{"formula": "the aqueous cleavage of the Si-O bond of SiF3-OPO(OH)2 (a cluster model of phosphosilicate glass) by OH⁻", "case": "3 further explicit waters, etchant at 1 mol/L, associative path", "xc": "B3LYP-D4/C-PCM", "remark": "this method missed its lab check", "Gibbs free energy increase at 25 °C between the two points that define the ωB97M-V barrier [kJ/mol]": 28.8}
{"formula": "aqueous Ge-O scission with HF as the etching species (Ge(OH)₃-OSiH₃ cluster for SiGe oxide)", "case": "microsolvated by 3 extra waters, 1 mol/L etchant, associative route", "xc": "B3LYP-D4/C-PCM", "remark": "this method missed its lab check", "Gibbs free energy increase at 25 °C between the two points that define the ωB97M-V barrier [kJ/mol]": 35.6}